Computed values

formula	symmetry	measured	functional	result
Ag2GeP2	I-42d	-	r²SCAN+rVV10	crystallographic density D<sub>x</sub> 6.13 g cm⁻³; cohesive energy 3.50 eV per atom; D(E<sub>F</sub>) 0.009 per eV per atom
soda niter (sodium nitrate)	-	density 2.261 g/cm³ (soda-niter), cohesive energy 1795.4 kJ/mol (enthalpy of atomisation at 298 K)	r²SCAN	crystallographic density D<sub>x</sub> 2.32 g cm⁻³; energy relative to the most stable decomposition products -249 meV atom⁻¹; cohesive energy 3.88 eV per atom
monoclinic AgCdVO<sub>4</sub>	Cm	-	r²SCAN	crystallographic density D<sub>x</sub> 5.79 g cm⁻³; energy relative to the most stable decomposition products 48 meV atom⁻¹; cohesive energy 4.57 eV per atom
NaBeP	P4/nmm	-	r²SCAN+rVV10	crystallographic density D<sub>x</sub> 2.24 g cm⁻³; energy relative to the most stable decomposition products 20 meV atom⁻¹; cohesive energy 3.43 eV per atom